First-principles data

Hf-Au compound Hf₅Au₃ (space group No. 123) | r²SCAN | volume 20.0 Å³ per atom
AlIn₅N₄P₂ (space group No. 156), [112̄0] axis strained uniaxially by +2% | r²SCAN | volume 17.8 Å³ per atom